At the r2SCAN+rVV10 level, Zn2VO4 [No. 91] shows an average volume per atom of 10.5 Å^3/atom. At the r²SCAN level, Sc4C2S [No. 166] (remark: the magnetic order is undecided) shows a maximum magnetic moment on an individual atom of 0.04 Bohr magnetons, a saturation magnetization of 0.04 T and a magnitude of the spin polarization at the Fermi level of 40 %. According to r²SCAN, BaLaMgRuO6 [No. 7] has a magnetization M of 0.00 Bohr magnetons per atom. At the r²SCAN level, Ho4PtCu3 [No. 6] shows a bulk modulus K of 85 GPa. At the revTPSS level, La6ZnSi2 [No. 71] shows a density of 6.04 g/cc and a Fermi-level density of states of 1.01 per eV per atom. At the r²SCAN level, the (001) surface plane of Dy2Ni3Ga5 [No. 72] shows a work function of 4.15 eV. At the r²SCAN level, SrCa4O5 [C2/m] shows a theoretical E_g^dir of 4.35 eV. According to HSE06 with spin-orbit coupling where it matters, alpha-tin(II) sulfide has an electron effective mass m* of 0.25 m0. Experiment gives it an electron mass of 0.45 m_e (orthorhombic, density-of-states). According to r²SCAN, Hf4AlC3 [No. 194] has a shear elastic modulus of 144 GPa and a Young's modulus of 340 GPa. According to Boltzmann equation in r2SCAN+U, CuMnO2 [No. 12] (remark: without scattering by spins) has a κ_lat anisotropy ratio (max/min) at 300 K from BTE calculations using r2SCAN with a Hubbard U correction of 3.00, a r2SCAN+U BTE phonon thermal conductivity κ_ph in the direction of poorest heat conduction at 300 K of 10.39 W/(m K), an orientation-averaged phonon thermal conductivity at T = 300 K from r²SCAN+U Boltzmann transport calculations of 23.69 W/(m K) and a mean phonon thermal conductivity κ_ph at 300 K and 50 nm grain size calculated using r2SCAN with a Hubbard U correction of 10.2 W/(m K). At the r2SCAN+rVV10 level, Ag2CdSnTe4 [No. 82] (temperature: 300) shows a lattice thermal conductivity along [001] at 300 K obtained by solving the BTE with r2SCAN force constants of 1.11 W/(m K). At the r2SCANh level, Na3Ga3Te2O12 [No. 230] shows a theoretical energy band gap of 3.88 eV.